Simulation summary

crystal & symmetry & system & expt. & theory & remark & result \\
\hline
amorphous InGaZnO_x (In/Ga/Zn molar ratio 1/3/2) & - & O atom (bonded to 1 In and 2 Ga; 3.12 Å from the defect) at an O vacancy (charge +2; the missing O was bonded to 2 In and 2 Zn; nearest metals In at 2.0 Å, In at 2.2 Å, Zn at 2.7 Å, Zn at 3.2 Å and Zn at 3.7 Å) & - & r²SCAN & not checked against measurements; a learned potential made the glass; without the cell's charged background, about 0.2 eV higher per unit of positive charge; with the core hole its sign may differ & O 1s XPS binding energy shift (initial-state approximation) referenced to the mean of all O sites in the defect-free film 0.35 eV; initial-state chemical shift of the O 1s XPS binding energy from the same atom's defect-free value 0.24 eV \\
hydroxylated rutile SnO$_{2}$(110) (4.7 terminal OH nm⁻², 4.7 bridging OH nm⁻²) & - & reaction O-H* + O-GaMe2* → (O)2GaMe* + CH4 (later ligand exchange; following O-H* + GaMe3 → O-GaMe2* + CH4; the grafted Ga is bonded to one O and one OH of the surface), 1.29 nm² cell & - & r2SCAN+rVV10 & not checked against measurements; sensitive to the slab's thickness & energy change of reaction to the separated products at the most favorable site identified 0.28 eV \\
gas-phase dissociation BHMeCl → BMeCl + H & - & - & - & PBE0-D3(BJ)//ωB97X-D3(BJ) & not checked against measurements & bond dissociation energy at 0 K 4.25 eV \\
reaction Al(Me-amd)(C2H5)* → Al(Me-amd)* + C2H5* on Al-terminated RuAl(100) & - & Me-amd: N,N'-dimethylacetamidinate & - & harmonic transition-state theory on rev-vdW-DF2 & this method missed its lab check on barriers & log10(k$_{1}$/s⁻¹), forward step, T = 200 °C 1.7; log10(k$_{1}$/s⁻¹), forward step, T = 300 °C 3.8; log10(k$_{1}$/s⁻¹), forward step, T = 400 °C 5.3; log10 of the reverse rate constant in s⁻¹ at 300 °C, per site at unit coverages 5.8 \\
wurtzite ZnO doped with 16.7% Mg on the cation sites & - & (0001) film at +2% biaxial strain, one quasi-random Zn40Mg8O48 cell, uniform polarization reversal through the layered hexagonal structure & - & HSE06 on r2SCAN+rVV10 geometries & not checked against measurements & polarization switching barrier 163.9 meV per formula unit \\
two-atom system of uncharged Br and Te in free space & - & lowest electronic state found, relative to the separate atoms & - & scalar-relativistic LDA & not checked against measurements & energy relative to the separated atoms at R = 2.2 Å -2.796 eV; energy relative to the separated atoms at R = 2.4 Å -3.375 eV \\
diamond(111) with each topmost C atom bonded to one H atom & - & band of the bend of CH bonded to three C (mixed with the motion of the slab's own bonds; 32 modes per cell), 0.9 nm² cell & - & r2SCAN+rVV10 & not checked against measurements & infrared intensity per cell for polarization perpendicular to the surface 0.0 km/mol \\
layered Ruddlesden-Popper perovskite Sr$_{3}$Ti$_{2}$O$_{7}$ & - & (001) film at -2% biaxial strain, space group Ccce, the ideal Ruddlesden-Popper cell's axes a ≤ b & - & r2SCAN+rVV10 & not checked against measurements & lattice parameter a 3.813 angstrom; lattice constant b 3.813 angstrom; c-axis lattice constant 20.607 angstrom; volume per formula unit 149.78 Å^3; average inter-octahedral bond angle at the shared anions 174.3 ° \\
W 4-atom cluster on α-cristobalite SiO$_{2}$(101) with 4.9 Cl per square nanometre & - & lowest form found, unreacted with the surface & - & rev-vdW-DF2 & the same calculation in r2SCAN+rVV10 missed its lab check; may include a change of the surface itself; rests on an intact structure that is metastable against reacting with the surface & energy gain per atom on clustering of isolated adatoms (positive if clustering is favorable) 4.26 eV; E$_{detach}$ (one atom to an isolated adatom) 6.50 eV; formation energy per metal atom (reference: bulk metal) 4.16 eV; cluster binding energy per atom with respect to atoms in vacuum (> 0 if bound) 4.57 eV; energy to split into supported clusters of 2 and 2 atoms 6.66 eV \\
GeO$_{2}$ on Ge(001) & - & interface 1 & - & TASK & one small model of the interface; the same calculation in HSE06 missed its lab check & ΔE$_{V}$ = E$_{V}$(Ge) − E$_{V}$(a-GeO$_{2}$) 3.13 eV; E$_{CBM}$(a-GeO$_{2}$) − E$_{CBM}$(Ge) 1.37 eV \\
Cp/CoAl(110) (Al/Co-terminated) & - & 1.6 nm² cell & - & optB88-vdW//rev-vdW-DF2 & not checked against measurements; lies above a mixture of thinner and denser layers in rev-vdW-DF2 & average formation energy per adsorbate at a coverage of 3.8 nm⁻², relative to gas-phase CH$_{4}$ and H$_{2}$ 5.08 eV \\
slab model of the antipolar orthorhombic Pbca ZrO$_{2}$ (010) surface (free-standing, 6 cation layers) & - & indexed on a 10.1 × 5.3 × 5.1 Å cell, at +3% biaxial strain, bare & - & r2SCAN+rVV10 & not checked against measurements; it may have no barrier to the lower form; only metastable & mean cation q$_{Bader}$ (cation layer 1 from the surface, two-face average) 2.60 e; mean cation q$_{Bader}$ (cation layer 2 from the surface, two-face average) 2.66 e; mean cation q$_{Bader}$ (cation layer 3 from the surface, two-face average) 2.68 e \\
H$_{2}$PO$_{4}$⁻-promoted hydrolytic scission of the Si–N bond of the Si3N4 model cluster SiF$_{3}$-NHSiH$_{3}$ in water & - & 3 further explicit waters, etchant at 1 mol/L, associative path & - & ωB97M-V/SMD//B3LYP-D4 & this method missed its lab check; the change with temperature is unreliable; ωB97M-V's Si-N barriers are far below those from measured etch rates & Gibbs free energy barrier at 80 °C (largest rise from the reactants or any preceding minimum) 48.2 kJ mol⁻¹; log₁₀(k$_{TST}$/s⁻¹) per bond (80 °C, [etchant] = 1 M) 5.7; Gibbs free energy barrier at 160 °C (largest rise from the reactants or any preceding minimum) 50.0 kJ mol⁻¹; log₁₀(k$_{TST}$/s⁻¹) per bond (160 °C, [etchant] = 1 M) 6.9 \\
bare amorphous InGaZnO$_{4}$ substrate & - & surface Zn atom (bonded to 3 O, and to N of the adsorbate; 1.6 Å below the adsorbate-free surface's top heavy atom) beside intact adsorbed NH3, coverage 0.86 per nm² & - & r2SCAN+rVV10 & one small patch, and a learned potential made the glass & shortest Zn-O bond distance 1.90 angstrom; longest Zn–O bond length 2.05 angstrom; substrate–adsorbate bond distance d(Zn–N) 2.04 angstrom \\
gaseous AlMe3(NH3) & - & name: amminetrimethylaluminium & - & ωB97M-V//ωB97X-D3(BJ) & - & C 2p weight in the hole orbital created by vertical ionization 77 %; Al 3p weight in the hole orbital created by vertical ionization 9 %; H 1s weight in the hole orbital created by vertical ionization 6 %; C 2s weight in the hole orbital created by vertical ionization 6 %; RMS radius of the vertically ionized orbital 1.9 angstrom \\
Sc on an Al site at the Σ3 (112)[1-10] symmetric tilt grain boundary of L1_2-ordered Al$_{3}$Sc & - & substituting for Al 2.4 Å from the boundary plane, one antisite atom per 1.64 nm² & - & r²SCAN & not checked against measurements & energy change on moving the solute from a substitutional site in bulk Al$_{3}$Sc to the segregation site -0.41 eV \\
Ru(0001) (clean surface) & - & tricarbonyl(trimethylenemethane)ruthenium adsorbed on a full inhibitor layer of hexanethiol (bound by HexSH → C6H13S* + ½ H2; 5.7 per nm²), 1.57 nm² cell & - & r2SCAN+rVV10 & - & closest O···H contact, O of the molecule to H of an inhibitor 2.69 angstrom; z(Ru, precursor) − z(top heavy atom, undisturbed layer) 3.9 angstrom; Bader charge of the adsorbate -0.01 e \\
gas-phase reaction ScCl3(PH3) → ScCl3 + PH3 & - & - & - & r2SCAN-D4//PBE0-D3(BJ) & not checked against measurements & BDE at 298 K 88.9 kJ mol⁻¹ \\
bare W(110) vs. a-SiO$_{2}$ (4.1 OH/nm²) & - & initial uptake of HfI4 after the inhibitor (dimethylamino)trimethylsilane (100 Pa; a full layer wherever it stays), precursor at 10 Pa & - & transition-state theory on r2SCAN+rVV10 (no better than guessing on published processes) & this method missed its lab check on sticking probabilities; first steps on ideal surfaces, not a film's selectivity; one patch of a glass that a learned potential made; the reference surface relaxed to a lower form; the slab has a lower form; this approach missed its lab check on selectivity; uptake on SiO2 may be too high; uptake on W(110) is rough & decadic logarithm of the uptake rate ratio r(W(110))/r(SiO$_{2}$) at 150 °C 20.5; decadic logarithm of the uptake rate ratio r(W(110))/r(SiO$_{2}$) at 250 °C 16.6 \\
m-HfO$_{2}$ & - & zirconium dopant on a hafnium site, net spin 0 μB at charge 0 and 1 μB at charge -1 & - & HISS & this method missed its lab check & (0/−1) acceptor level above the valence band 6.31 eV; (0/−1) acceptor level below the conduction band 0.27 eV \\
gas-phase ligand exchange between SiF$_{4}$ and Al(CH$_{3}$)$_{2}$Cl to form SiClF$_{3}$ and Al(CH$_{3}$)$_{2}$F & - & - & - & ωB97M-V//ωB97X-D3(BJ) & not checked against measurements & singlet TS enthalpy at 298 K with respect to the isolated reactants (step 2 of 2) 9.2 kJ mol⁻¹ \\
gas-phase reaction Ru(EtCp)Et(CO)2 → Ru(EtCp)Et(CO) + CO & - & - & - & a collision-limit estimate on ωB97M-V//PBE0-D3(BJ) & not checked against measurements & upper bound on log10(k∞/s⁻¹) at 200 °C 3.2; upper bound on log10(k∞/s⁻¹) at 300 °C 5.8; upper bound on log10(k∞/s⁻¹) at 400 °C 7.6 \\
HCOOH* → HCOO* + H* on ethylbenzene-precovered Mo(110) (1.7 molecules/nm²) & - & 1.75 nm² cell, PhEt: ethylbenzene & - & harmonic transition-state theory on r2SCAN+rVV10//rev-vdW-DF2 & the same calculation in rev-vdW-DF2 missed its lab check on clean surfaces' barriers; the search may have missed a lower arrangement of the layer & log10(k$_{1}$/s⁻¹), forward step, T = 200 °C 8.9; log10(k$_{1}$/s⁻¹), forward step, T = 300 °C 9.6; log10(k$_{1}$/s⁻¹), forward step, T = 400 °C 10.2; log10 of the reverse rate constant in s⁻¹ at 300 °C, per site at unit coverages -3.0 \\
gas-phase reaction H2O + Si(OH)3(Si(OH)3) → SiH(OH)3 + Si(OH)4 & - & second reactant: a molecular model of an oxygen vacancy, which is an Si-Si bond; surface modeled: silica & - & CCSD(T)//ωB97X-D3(BJ) & not checked against measurements & activation enthalpy at 298 K relative to the separated reactants on the singlet surface 128.8 kJ mol⁻¹ \\
single Pt adatom on a freestanding 1T-SnS$_{2}$ monolayer & - & - & - & r2SCAN+rVV10 & not checked against measurements & binding energy of the free neutral atom to the sheet (positive if bound) 5.01 eV \\
polar dissociation of an isolated AsI$_{2}$ molecule to AsI⁺ and I⁻ by electron impact & - & - & - & r2SCAN-D4//ωB97X-D3(BJ) & not checked against measurements & thermochemical threshold at 0 K 7.54 eV \\
ZnO & - & nitrogen dopant on an oxygen site & ZnO (P63mc): defect level above the valence band = 1.45 eV (single crystal, for N, deep acceptor, N on O site, charge transition level, excitation photoluminescence), defect level above the valence band = 1.6 eV (for N, deep acceptor, (0/-1) transition, N on O site, photo-EPR) & HSE06 & the host's gap may be too narrow; not checked against measurements & (+1/0) donor level above the valence band 0.39 eV; (+1/0) donor level below the conduction band 2.16 eV; (0/−1) acceptor level above the valence band 1.37 eV; (0/−1) acceptor level below the conduction band 1.18 eV \\
the aqueous cleavage of the Si-N bond of Si(NH2)(OH)2-NHSiH3 (a cluster model of silicon nitride) by water (helped by H3PO4) & - & 3 further explicit waters, etchant at 1 mol/L, associative path & - & PBE0-D3(BJ)/SMD//B3LYP-D4 & this method missed its lab check; the change with temperature is unreliable; probably overstates the barrier, as another protonated group would leave first; ωB97M-V's Si-N barriers are far below those from measured etch rates & log₁₀(k$_{TST}$/s⁻¹) per bond (80 °C, [etchant] = 1 M) 6.0; log₁₀(k$_{TST}$/s⁻¹) per bond (160 °C, [etchant] = 1 M) 7.4 \\
rocksalt TaC & Fm-3m & - & - & RPBE + Boltzmann transport & the same calculation in r2SCAN missed its lab check; the phonons aren't converged; the mean free path is too short for Boltzmann transport to be reliable & intrinsic (phonon-limited) resistivity ρ at 295 K 18.4 μΩ·cm; intrinsic (phonon-limited) resistivity ρ at 373 K 23.9 μΩ·cm; intrinsic (phonon-limited) resistivity ρ at 673 K 44.0 μΩ·cm \\
MoSi$_{2}$ & I4/mmm & randomly distributed O interstitials, 12.2 per 100 lattice sites & - & PBEsol & a cell changed shape, which a film might not allow; not fully relaxed & density of states at the Fermi level 0.17 states/(eV atom) \\
amorphous ternary oxide containing indium and zinc in a mole ratio of 1 to 5 & - & O atom (bonded to 1 In and 3 Zn; 2.94 Å from the defect) (the higher in coupling of 2 such) at an O vacancy (charge 0; the missing O was bonded to 1 In and 4 Zn; nearest metals Zn at 1.7 Å, Zn at 1.7 Å, In at 2.3 Å, Zn at 2.3 Å and Zn at 2.4 Å) & - & HSE06 on r2SCAN geometries & such values missed their lab check; a learned potential made the glass; it may ionize in a larger cell & C_Q(¹⁷O) 1.40 MHz \\
HF-mediated In–As bond scission in the InAs model cluster In(OH)$_{2}$(H$_{2}$O)-AsH$_{2}$ in water & - & 3 further explicit waters, etchant at 1 mol/L, an alternative to the lowest path found, a path on which the metal first binds the new group & - & ωB97M-V/C-PCM//B3LYP-D4 & this method missed its lab check; the metal has fewer neighbors than in many solids, so may react far more easily than its film; the metal may hold too few waters; ωB97M-V's barriers on metals are below measured ones & Gibbs free energy barrier at 25 °C (largest rise from the reactants or any preceding minimum) 115.7 kJ mol⁻¹ \\